DFT results

Calculations on Cs4ZnCdSb2H2 (space group Pm) (+1% uniaxial strain along [001]) with HSE06 yield an a-axis lattice constant of 7.885 Å, a b of 4.677 Å, a lattice constant c of 11.06 Å, a theoretical density of 4.140 g/cm³, an average distance from each atom to its closest neighbor of 2.599 Å and a shortest center-to-vertex distance in the Cd coordination polyhedron of 1.868 Å.
With PBEsol, we obtain for Rb2AgTlF6 (space group C2/m) (+2% uniaxial strain along [100]) an energy relative to the unstrained structure of 0.510 meV/atom and a uniaxial normal stress (compression negative) of 0.546 GPa.
With rMS-RPBEl, we obtain for FeRh₅ (space group No. 123) (remark: not the ground state) a total magnetic moment per atom of 0.5 μ_B/atom.
With MACE-MPA-0 (machine-learned potential), we obtain for Sn₂LaKO₆ (space group No. 123) an atomic volume of 14 Å³/atom.
Calculations on B2 RuTi (-1% uniaxial strain along [111]) with r2SCAN yield a reflectance at 589 nm of 59.49 %, a real refractive index (589 nm) of 5.701, an extinction coefficient k at 589 nm of 3.375, a real refractive index (193 nm) of 0.852 and an extinction coefficient k at 193 nm of 2.882.
Calculations on ilmenite zinc metastannate with PET-MAD-S 1.6 (machine-learned potential) yield an atomic volume of 11 Å³/atom.
With MACE-MPA-0 (machine-learned potential), we obtain for AuAl₃O₆ (space group No. 2) a B0 of 166 GPa.
With bond-order (force field), we obtain for Zn₂Cd₃Te₅ (space group No. 8) (-0.8% biaxial strain in the (100) plane) an atomic volume of 31 Å³/atom.
With r²SCAN+rVV10, we obtain for As₄Se₂S₃ (space group No. 15) (-3.6% uniaxial strain along [100], other dimensions held) a strong optical absorption onset E_onset at 10 μm⁻¹ of 1.805 eV, a reflectance at 589 nm of 37.31 %, a real refractive index (589 nm) of 3.886, a real refractive index (193 nm) of 1.954 and an extinction coefficient k at 193 nm of 1.852.
Calculations on C2H3P (space group Cmc21) with HSE06+D3 yield a theoretical density of 1.117 g/cm³, an average distance from each atom to its closest neighbor of 1.227 Å, a lattice constant c of 9.119 Å and an avg. 1NN shell distance (P site) of 1.538 Å.
Calculations on nitrogen (space group No. 12) (at 2 GPa) with HSE06+D3 (remark: doubtful: the cell may not be fully relaxed) yield an a-axis lattice constant of 5.534 Å.
With SevenNet-0 (machine-learned potential), we obtain for WCo2Al3 (space group P4/mmm) (remark: doubtful: it relaxed to a cell whose proportions differ from the given one's by over 8%) a formation enthalpy of -0.5 eV atom⁻¹.
Calculations on PtCr₂WP (space group No. 123) with TM yield an average DOS within approximately ±0.4 eV of the Fermi level of 1.105 states/eV per atom and a maximum spin magnetic moment on a single atom of 2.064 μ_B.
With PET-OMat-S (machine-learned potential), we obtain for MgWN2 (space group P63/mmc) an elastic tensor component C44 of 159.3 GPa, an isotropic Poisson ratio (VRH) of 0.202, a vL (polycrystal) of 7.202 km s⁻¹, a transverse sound velocity vt of the polycrystalline aggregate of 4.401 km s⁻¹ and a θD from elastic constants of 674.2 K.
Calculations on Sc₆SeTe₈ (space group No. 156) (+2% biaxial strain in the (0001) plane, other dimensions held) with r²SCAN+rVV10 yield an average distance from each atom to its closest neighbor of 2.870 Å, a shortest center-to-vertex distance in the Sc coordination polyhedron of 2.670 Å and a maximum first-shell bond length around scandium of 3.077 Å.
With MACE-MPA-0 (machine-learned potential), we obtain for SnPb₃O (space group No. 221) an isotropic shear modulus μ (Hill approximation) of 17.32 GPa, a VRH Young's modulus of 47.68 GPa, an elastic tensor component C11 of 98.33 GPa, an elastic tensor component C12 of 47.21 GPa, an elastic tensor component C44 of 13.29 GPa and an isotropic Poisson ratio (VRH) of 0.376.
With rSCAN, we obtain for PbZnTe2 (space group R3m) (+1% biaxial strain in the (0001) plane) a calculated lowest direct band-gap energy E_dir of 1.004 eV.
Calculations on Ga₂CoO₆ (space group No. 58) (spins ferromagnetic) with r2SCAN yield a total magnetic moment per atom of 0.3 μ_B/atom.
With vdW-DF2, we obtain for TlCs₂Br₃ (space group No. 71) (remark: doubtful) an effective mass of electrons of 0.63 mₑ.
With PBEsol, we obtain for KClF₆ (space group No. 166) a lowest ω_opt(Γ) (< 0 if imaginary) of -53.66 cm⁻¹.
Calculations on Fe3Cu4 (space group R3) with MACE-MPA-0 (machine-learned potential) yield a formation enthalpy of 0.2 eV atom⁻¹.
Calculations on MoW₂Te₆ (space group No. 187) with LDA yield a calculated lowest direct band-gap energy E_dir of 1.032 eV.
With PBEsol, we obtain for CuFeBi (space group P4/nmm) (+1.6% uniaxial strain along [001]) (remark: doubtful) an E_MCA (positive: easy axis, negative: easy plane) of -0.163 meV/atom and a magnetocrystalline anisotropy energy per unit volume (positive values favor an easy axis) of -1.540 MJ/m³.
Calculations on SnTi₃ (space group No. 221) with MS-B86bl yield an average DOS within approximately ±0.2 eV of the Fermi level of 1.290 states/eV per atom.
With MS-PBEl, we obtain for SnNiRe (space group No. 216) a total magnetic moment per atom of 0.8 μ_B/atom.
With PBEsol, we obtain for CoPtNi (space group P3m1) (+1.5% biaxial strain in the (11-20) plane) an εzz (z normal to the (11-20) plane) of -0.934 %.
Calculations on Ti₆N₆TeS₂ (space group No. 162) with PET-MAD-S 1.6 (machine-learned potential) yield an atomic volume of 13 Å³/atom.
Calculations on Co₃FeY₂ (space group No. 166) with N12 yield a total magnetic moment per atom of 0.6 μ_B/atom.
Calculations on NbPt4Se8Te2 (space group P3m1) with HSE06+D3(BJ) yield a calculated band gap Eg of 0.0 eV.
With PBEsol+DMFT, we obtain for GaCu₂AuS₄ (space group No. 121) (+2% biaxial strain in the (001) plane, other dimensions held) a highest long-lived on-site d-electron moment in the paramagnetic (PM) phase of 0.018 μ_B, a maximum instantaneous local moment of a d shell of 0.410 μ_B and a quasiparticle mass renormalisation of 1.006.
With HSE06+BSE, we obtain for GaAl₃S₄F₄ (space group No. 156) a binding energy of the first direct exciton of 0.758 eV, an optical gap (lowest bright exciton) of 4.493 eV and a n_BSE(589 nm) of 2.054.
With r2SCAN, we obtain for Zn3Ga3Si2TaO14 (space group P321) (on the lattice of Zn3Al3Si2TaO14) an effective mass of electrons of 0.36 mₑ.